First-principles data

r2SCAN-D4//ωB97X-D3(BJ) gives dissociative ionization of gaseous Ge(OAc)₂ to Ge(OAc)⁺ + OAc + 2e⁻ by electron impact (remark: not checked against measurements) a reaction threshold energy from thermochemistry at 0 K of 10.75 eV.